According to HSE06 on r2SCAN geometries, an O atom (bonded to 4 Zn; 3.04 Å from the defect) at interstitial H (charge +1; as a hydroxyl; nearest metals Zn at 2.4 Å, In at 2.7 Å, In at 2.9 Å, Zn at 2.9 Å and In at 2.9 Å) in a-InGaZnO4 (remark: such values missed their lab check; a learned potential made the glass; includes a lasting rearrangement of the glass) has a nuclear quadrupole coupling constant C_Q of ¹⁷O of 2.66 MHz.